We ran PBEsol on Ga3Al3AsP5 (Cm) and found that its cell volume per atom is 21 Å3/atom.